Simulation summary

Compound & Symmetry & Theory & Result \\
\hline
Sc₆MgNi₅ & Cmmm, No. 65 & DFT-r2SCAN & 3d orbital population per Sc atom (occupied states) 2.0; EF-referenced center of mass of the occupied Sc 3d partial DOS -1.99 eV; 3d orbital population per Ni atom (occupied states) 8.9; EF-referenced center of mass of the occupied Ni 3d partial DOS -2.06 eV \\
La₂GeS₅ & P2₁/c, No. 14 & r2SCAN+rVV10 shifted to the HSE06 gap & photon energy hν at the 1 per micron onset of direct absorption 3.18 eV; calculated absorption onset energy minus bandgap 0.16 eV; photon energy hν at the 10 per micron onset of direct absorption 3.53 eV; direct-transition absorption coefficient α(589 nm) 0.00 per μm; η_max of an ideal 0.5 μm thick solar cell (direct transitions only) 2.8 % \\
Al₅Si & P6̄2m, No. 189 & DFT-r2SCAN & enthalpy of formation 0.13 eV/atom \\
LiAgPuO4 & Imma & r2SCAN+U & magnetization M 0.29 μB/atom \\
V₄Zn₂CN & P3̄m1, No. 164 & DFT-r2SCAN & K0 171 GPa \\
Sc2Rh5SnSi2 & P4/mbm & DFT-r2SCAN & EFG tensor eigenvalue Vzz for Sc 2.38 ×10²¹ V/m²; asymmetry parameter η of the Sc EFG tensor 0.22; Sc quadrupolar coupling constant CQ (absolute value) 12.7 MHz; highest nuclear quadrupole resonance frequency of scandium 2.70 MHz; EFG tensor eigenvalue Vzz for Sn 2.14 ×10²¹ V/m²; asymmetry parameter η of the Sn EFG tensor 0.00 \\
Cr₂Pd₉Te & P4/mmm, No. 123 & DFT-r2SCAN & enthalpy of formation -0.16 eV/atom \\
CrO(PO4) & Cc & r2SCAN+U & maximum integrated spin magnetization within an atomic sphere 0.82 Bohr magnetons; altermagnetic stabilisation energy, min E_other − min EAM -3.9 meV per magnetic atom \\